Compound  Symmetry  Method  Real part of the dielectric constant at a wavelength of 633 nm  Im(ε) at 633 nm
hexagonal LaCuPb  P6₃/mmc, No. 194  r2SCAN meta-GGA  1.9  14
tetragonal YZnIn₆  P4/mmm, No. 123  r2SCAN meta-GGA  -30  27
BaScSb  P4/nmm  r2SCAN+rVV10  5.6  6.3
InSn5Se6  C2/m  r2SCAN+rVV10  16  31
tetragonal Nb₅Mo₄Ru  P4/mmm, No. 123  r2SCAN meta-GGA  -6.8  27
orthorhombic Ca₂Ru₃Ir₂B₄  Fmmm, No. 69  r2SCAN meta-GGA  -1.8  11
orthorhombic TiNiRuIr  Pmmm, No. 47  r2SCAN meta-GGA  9.7  43
VFeRu2  Fm-3m  r2SCAN meta-GGA  13  43
rhombohedral ZnGa₁₂Al₆  R3̄, No. 148  r2SCAN meta-GGA  -34  25
monoclinic Pd₈PtSb₂  C2/m, No. 12  r2SCAN meta-GGA  -7.2  19
orthorhombic CaCu₂Zn₅  Immm, No. 71  r2SCAN meta-GGA  -22  11
tetragonal SrScIn₂  P4/mmm, No. 123  r2SCAN meta-GGA  -3.4  22
orthorhombic TiW₂Si₆  C222, No. 21  r2SCAN meta-GGA  23  21
Sr3Ag4Sn4  Immm  r2SCAN meta-GGA  5.0  11
trigonal SrCaMg₂Sn₂  P3̄m1, No. 164  r2SCAN meta-GGA  13  26
tetragonal Nb₂RuPd  P4/mmm, No. 123  r2SCAN meta-GGA  -2.6  37
Sr2CuIn3  Cm  r2SCAN meta-GGA  -2.4  25
tetragonal Hg₃ZnSe₄  I4̄2m, No. 121  r2SCAN+rVV10  10  3.9
orthorhombic ZrTa₂B₄  Immm, No. 71  r2SCAN meta-GGA  2.8  22
orthorhombic CaRu₂B₆  Immm, No. 71  r2SCAN meta-GGA  0.48  19
tetragonal YScMg₂  P4/mmm, No. 123  r2SCAN meta-GGA  -3.7  17
BaPtAgBi2  P4/nmm  r2SCAN+rVV10  3.8  11
orthorhombic Sc₃MgC₄  Immm, No. 71  r2SCAN meta-GGA  1.2  11
tetragonal HfPt₉Ga₂  P4/mmm, No. 123  r2SCAN meta-GGA  17  32
monoclinic Hf₂AlGe  P2₁/m, No. 11  r2SCAN meta-GGA  6.4  18
Y5SbTe4  I4/mmm  r2SCAN+rVV10  0.80  4.6
tetragonal HfTi₃Ru₂  P4/mmm, No. 123  r2SCAN meta-GGA  2.8  29
orthorhombic CaAg₂ZnIn  Imm2, No. 44  r2SCAN meta-GGA  -18  14
rhombohedral BaPt₂CuGa₄  R3̄m, No. 166  r2SCAN meta-GGA  -6.6  14
tetragonal Pd₅InSn  P4/mmm, No. 123  r2SCAN meta-GGA  -13  21
WMo3Te2S6  P-6m2  r2SCAN+rVV10  17  8.0
CaCoZn2Ga  P4/mmm  r2SCAN meta-GGA  11  23